NiSnGe [F-43m] by r2SCAN → density of states within about 0.2 eV of the Fermi level 0.355 states/eV per atom, mean Fermi velocity 8.343 10⁵ m/s, Drude plasma energy (mean over directions) 6.184 eV, resistivity times mean free path, ρλ (mean over directions) 11.43 10⁻¹⁶ Ω m²
TaRh2Zn [P4/mmm] by r2SCAN → density of states within about 0.2 eV of the Fermi level 0.724 states/eV per atom, mean Fermi velocity 4.549 10⁵ m/s, Drude plasma energy (mean over directions) 5.766 eV, Drude plasma energy (in the basal plane) 5.380 eV, Drude plasma energy (along c) 6.470 eV, resistivity times mean free path, ρλ (mean over directions) 8.355 10⁻¹⁶ Ω m²
titanium ruthenium silicide (TiRu5Si4) [P4/mmm, no. 123] by PBEsol → density of states within about 0.2 eV of the Fermi level 0.273 states/eV per atom, shear modulus (Hill average) 108.5 GPa, Young's modulus (Hill average) 286.6 GPa, elastic constant C11 488.3 GPa, elastic constant C12 130.3 GPa, elastic constant C13 170.5 GPa
yttrium silver telluride (Y2Ag2Te) [P-6m2, no. 187] by HSE06 → density of states within about 0.2 eV of the Fermi level 0.813 states/eV per atom, elastic constant C11 82.40 GPa, elastic constant C12 64.53 GPa, elastic constant C13 54.74 GPa, elastic constant C33 60.90 GPa, elastic constant C44 -11.97 GPa
LaPdSi [P63/mmc] by LAK → density of states within about 0.2 eV of the Fermi level 0.784 states/eV per atom
Cs2CuPbF6 [Fm-3m] by TM → density of states within about 0.2 eV of the Fermi level 0.366 states/eV per atom, spin polarisation near the Fermi level -99.94 %, largest spin moment on one atom 0.713 μB
Au2AgAl intermetallic [Cmmm, no. 65] by r2SCAN → density of states within about 0.2 eV of the Fermi level 0.250 states/eV per atom, mean Fermi velocity 11.62 10⁵ m/s, Drude plasma energy (mean over directions) 7.934 eV, resistivity times mean free path, ρλ (mean over directions) 9.947 10⁻¹⁶ Ω m²
Cr4Ru intermetallic [I4/m, no. 87], -2% (001) biaxial strain by rVV10 → density of states within about 0.2 eV of the Fermi level 1.159 states/eV per atom